## orthorhombic BGaIn2P3Sb (space group #25)
PET-OMAD-S (machine-learned potential) results
bulk modulus: 73 GPa

## monoclinic ordered Mg0.5Hg0.5Te0.5Se0.5 (space group #8)
PBEsol results
bulk modulus: 43 GPa

## cubic Au7Pd (space group #225)
PET-OMAD-S (machine-learned potential) results
bulk modulus: 168 GPa

## monoclinic Br3ClCs2InK (space group #6)
PET-OMAD-S (machine-learned potential) results
bulk modulus: 14 GPa

## tetragonal GaPPd4Zn (space group #123)
PET-OMat-S (machine-learned potential) results
bulk modulus: 142 GPa

## tetragonal Al2TaW5 (space group #115)
EAM (force field) results
bulk modulus: 262 GPa

## monoclinic Al3GaN3P (space group #8)
HSE06 results
bulk modulus: 154 GPa

## hexagonal LiSbSr (space group #187)
PBEsol results
bulk modulus: 34 GPa

## NaLi3ZrSe4 (space group P-43m)
PBEsol results
bulk modulus: 20 GPa

## orthorhombic Ni2SnZr2 (space group #65)
r²SCAN results
bulk modulus: 129 GPa

## orthorhombic AgLaOS (space group #67)
r²SCAN results
bulk modulus: 78 GPa

## K2GaF5 (space group P4/mmm)
PBEsol results
bulk modulus: 26 GPa

## tetragonal LaSn2Zn (space group #129)
HISS results
bulk modulus: 62 GPa

## tetragonal MoNTa (space group #129)
PBEsol results
bulk modulus: 329 GPa

## hexagonal CuNaS (space group #194)
PBEsol results
bulk modulus: 52 GPa

## triclinic Ga2MgSe3Te (space group #1)
PBEsol results
bulk modulus: 34 GPa

## orthorhombic Bi3Ga2In4P3 (space group #25)
PBEsol results
bulk modulus: 51 GPa

## orthorhombic PtZnZr4 (space group #65)
PET-OMAD-S (machine-learned potential) results
bulk modulus: 118 GPa

## monoclinic Ge3Se4Sn3Te2 (space group #8)
PET-OMAD-S (machine-learned potential) results
bulk modulus: 38 GPa

## tetragonal Ag2AlBSe4 (space group #82)
PET-OMAD-S (machine-learned potential) results
bulk modulus: 69 GPa

## trigonal At2Zn (space group #164)
LDA results
bulk modulus: 24 GPa

## cubic ordered Cs0.5Rb0.5VN2 (space group #216)
vdW-DF3-opt2 results
bulk modulus: 110 GPa

## hexagonal close-packed Pd
PBEsol results
bulk modulus: 205 GPa
measured: Pd (Fm-3m): bulk modulus 189 GPa (isothermal)

## rhombohedral BeHg4SSe4 (space group #160)
PET-OMat-S (machine-learned potential) results
bulk modulus: 46 GPa

## orthorhombic O2Si (space group #40)
PET-OMAD-S (machine-learned potential) results
bulk modulus: 24 GPa
measured: O2Si (phase not stated): bulk modulus 38 GPa (silica)

## rhombohedral CoCrO3 (space group #148)
MACE-MPA-0 (machine-learned potential) results
bulk modulus: 162 GPa

## monoclinic Br2HgO2Sr2 (space group #12)
WC results
bulk modulus: 48 GPa

## Ti2N2S (space group I4/mmm)
PET-OMAD-S (machine-learned potential) results
bulk modulus: 139 GPa

## orthorhombic ordered In0.2Ga0.2Al0.6As (space group #44)
PET-MAD-S 1.6 (machine-learned potential) results
bulk modulus: 65 GPa

## rhombohedral ordered Mg0.4Zn0.6S0.2Se0.8 (space group #160)
PET-OMat-S (machine-learned potential) results
bulk modulus: 52 GPa

## orthorhombic O4PdSr2 (space group #65)
PBEsol results
bulk modulus: 95 GPa

## trigonal Al5As5GaSb (space group #156)
PBEsol results
bulk modulus: 67 GPa